DFT results

amorphous Ge36Sb32Te32 | r2SCAN with HSE06's shift (remark: a learned potential made the glass; this method failed a lab check: Tauc gap, between like materials) | calculated Tauc bandgap E$_g$: 0.272 eV
amorphous Sb24Te76 | r2SCAN with HSE06's shift | calculated Tauc bandgap E$_g$: 0.746 eV
amorphous Sb$_{31}$Se$_7$Te$_{62}$ | r2SCAN with HSE06's shift (remark: a learned potential made the glass; this method failed a lab check: Tauc gap, between like materials) | calculated Tauc bandgap E$_g$: 0.670 eV
amorphous Sb24S28Te26Se22 | r2SCAN with HSE06's shift | calculated Tauc bandgap E$_g$: 1.132 eV | refractive index at a wavelength of 1550 nm: 3.232
amorphous Ge$_7$Sb$_{25}$Te$_{68}$ | r2SCAN with HSE06's shift (remark: a learned potential made the glass; this method failed a lab check: Tauc gap, between like materials) | calculated Tauc bandgap E$_g$: 0.655 eV
amorphous Si$_{0.64}$Ca$_{0.29}$La$_{0.07}$O$_{1.675}$ | r2SCAN+U with HSE06's shift (remark: a learned potential made the glass) | calculated Tauc bandgap E$_g$: 6.431 eV | refractive index at a wavelength of 633 nm: 1.619
amorphous Sb20Se67Te13 | r2SCAN with HSE06's shift | calculated Tauc bandgap E$_g$: 1.190 eV | refractive index at a wavelength of 1550 nm: 3.210
amorphous Ge$_{12}$Sb$_{48}$Te$_{40}$ | r2SCAN with HSE06's shift (remark: a learned potential made the glass; this method failed a lab check: Tauc gap, between like materials) | calculated Tauc bandgap E$_g$: 0.428 eV
amorphous As$_{10}$Se$_{12}$Te$_{78}$ | r2SCAN with HSE06's shift | calculated Tauc bandgap E$_g$: 0.772 eV
amorphous Sb$_8$Se$_{92}$ | r2SCAN with HSE06's shift | calculated Tauc bandgap E$_g$: 1.522 eV | refractive index at a wavelength of 1550 nm: 2.679
amorphous Al$_{0.9}$La$_{0.1}$O$_{1.5}$ | r2SCAN+U with HSE06's shift (remark: a learned potential made the glass) | calculated Tauc bandgap E$_g$: 5.943 eV | refractive index at a wavelength of 633 nm: 1.728
amorphous Si64Al18Mg11La7 oxynitride with 25% N | r2SCAN+U with HSE06's shift (remark: a learned potential made the glass) | calculated Tauc bandgap E$_g$: 5.320 eV | refractive index at a wavelength of 633 nm: 1.720
amorphous Si53Al37La10 oxide | r2SCAN+U with HSE06's shift (remark: a learned potential made the glass) | calculated Tauc bandgap E$_g$: 6.532 eV | refractive index at a wavelength of 633 nm: 1.602